Calculated properties

Mg<sub>6</sub>GeO<sub>8</sub> (Fm-3m), gap: G0W0, wavelength: 150, thickness: 500 by r²SCAN => theoretical Kane energy E<sub>P</sub> of the lowest direct interband transition 9.44 eV
CaB<sub>2</sub>C<sub>6</sub> (Fmm2), gap: HSE06, wavelength: 589, thickness: 500 by r²SCAN => theoretical Kane energy E<sub>P</sub> of the lowest direct interband transition 3.41 eV